First-principles data

formula & symmetry & case & functional & remark & result \\
\hline
Σ5 (310)[001] symmetric tilt GB in CsCl-type NiAl with S on Al sites & - & solute coverage 3.86 atoms/nm² & r²SCAN + Landauer transport & this method missed its lab check on pure metals' clean boundaries; the solute changed the boundary's structure; may not be converged & increase in resistance-area product over the clean boundary 0.979 fΩ m²; resistance–area product (RA) 1.55 fΩ m²; average electron reflection coefficient 60.8 %; areal Landauer conductance 0.3915 ×10¹⁵ S/m² \\
aqueous cleavage of the Si-C bond of Si(OH)3-CH2SiH3 (a cluster model of SiC or SiCO) by F⁻ with NH4⁺ & - & associative route in 1 M pre-associated etchant with 3 extra explicit solvent waters & r²SCAN-D4/SMD//B3LYP-D4 & this method missed its lab check; the change with temperature is unreliable & log10 of the pseudo-first-order Eyring rate constant per bond in s⁻¹ at 80 °C and 1 mol/L preassociated etchant -7.7 \\
MgO & Fm-3m & interstitial F, in the growth that favours it most, with chemical potentials relative to the elements of -3.34 eV for F & r²SCAN with HSE06 band edges & a lower state may be missing; not checked against measurements & defect formation energy at the valence band maximum (q = 0) 5.37 eV; defect formation energy at the valence band maximum (q = -1) 8.08 eV; formation energy with the Fermi level at midgap 4.81 eV \\
gas-phase reaction P(OtBu)3 → P(OH)(OtBu)2 + Me2C=CH2 & - & - & transition-state theory on ωB97M-V//PBE0-D3(BJ) & not checked against measurements & log10 of the high-pressure-limit rate constant in s⁻¹ at 200 °C -9.5; log10 of the high-pressure-limit rate constant in s⁻¹ at 300 °C -5.3; log10 of the high-pressure-limit rate constant in s⁻¹ at 400 °C -2.4 \\